Calculated properties

PBE0 run on PbSbO2Cl (Cmcm) finished: bulk modulus = 53 GPa
PET-OMAD-S (machine-learned potential) run on ZnPb3SSe3 (Amm2) finished: bulk modulus = 38 GPa
GGA-PBEsol run on Ca3PClI2 (P4/mmm) finished: bulk modulus = 37 GPa
GGA-PBEsol run on Sr2SH2 (P-3m1) finished: bulk modulus = 45 GPa
GGA-PBEsol run on AlAg2La8 (C2/m) finished: bulk modulus = 40 GPa
PET-OMAD-S (machine-learned potential) run on Pt3Ba8S (R-3m) finished: bulk modulus = 21 GPa
SevenNet-l3i5 (machine-learned potential) run on PtNiSr6 (P312) finished: bulk modulus = 15 GPa
PET-OMat-S (machine-learned potential) run on Ag5Al4 (I4/mmm) finished: bulk modulus = 90 GPa
PET-MAD-S 1.6 (machine-learned potential) run on Tl3SeF (P21/m) finished: bulk modulus = 16 GPa
GGA-PBEsol run on Zn9Ca2Sr (R-3m) finished: bulk modulus = 60 GPa
r²SCAN run on CdZnGe2P2As2 (C2) finished: bulk modulus = 73 GPa
GGA-PBEsol run on CrNb (Pm-3m) finished: bulk modulus = 223 GPa
GGA-PBEsol run on ZnSiO3 (R3m) finished: bulk modulus = 206 GPa [experiment: ZnSiO3 (ilmenite): bulk modulus = 216 GPa (K' assumed 4, static compression XRD)]
SevenNet-l3i5 (machine-learned potential) run on AlNi4Hf2Mg (P-3m1) finished: bulk modulus = 153 GPa
r²SCAN run on AgCuNaPS4 (I-4) finished: bulk modulus = 53 GPa
MACE-MPA-0 (machine-learned potential) run on YCo2Ga2 (P4/nmm) finished: bulk modulus = 102 GPa
SevenNet-l3i5+D3(BJ) (machine-learned potential) run on Sc4Te5Se (C2) finished: bulk modulus = 53 GPa
MACE-MPA-0 (machine-learned potential) run on CuAuNi2 (I-4m2) finished: bulk modulus = 154 GPa
GGA-PBEsol run on PtCo3 (I4/mmm) finished: bulk modulus = 243 GPa
GGA-PBEsol run on Ga3AlHg2Se4 (Cm) finished: bulk modulus = 20 GPa
PET-OMat-S (machine-learned potential) run on Pt3NiRh3 (Cmcm) finished: bulk modulus = 234 GPa
MACE-MPA-0 (machine-learned potential) run on Mo6Nb (R-3m) finished: bulk modulus = 308 GPa
GGA-PBEsol run on RuNi4Pd (P4/mmm) finished: bulk modulus = 239 GPa
GGA-PBEsol run on Ga2Au2Sb (P63/mmc) finished: bulk modulus = 93 GPa